Computed values

Compound, Symmetry, System, Method, Remark, Calculated band gap [eV], measured
monoclinic Pd2P4SO11, #3, -, r²SCANh, -, 3.14, -
monoclinic InSi3C3N, #6, -, M08-HX, -, 5.51, -
rhombohedral Al3B2As5, #160, "+2.4% biaxial strain in the (10-10) plane, other dimensions held", r²SCANh, -, 1.17, -
PbRuTeO6, P312, -1% biaxial strain in the (0001) plane, HISS, -, 2.87, -
TaPt, P4/nmm, +3% biaxial strain in the (100) plane, PBEsol+SOC, -, 0.00, "unstrained TaPt (phase not stated): band gap = 0 eV (a metal, no gap)"
orthorhombic Nb2CuSi2, #71, -, MS-PBEl, -, 0.00, -
rhombohedral K2RbErI6, #146, -, PBEsol, -, 0.27, -
tetragonal ZrCu5Ga, #123, -, HSE06, doubtful: it relaxed to a cell whose proportions differ from the given one's by over 8%, 0.00, -
monoclinic CdInGaSe2Te2, #5, -1.2% uniaxial strain along [001], DSH, -, 2.04, -
magnesite (MgCO3), R-3c, -, LDA, -, 4.91, -
monoclinic Y2TeSeF2, #12, -, PBEsol, -, 0.68, -
rhombohedral Pb2Cd3STe4, #160, -, DSH, -, 1.86, -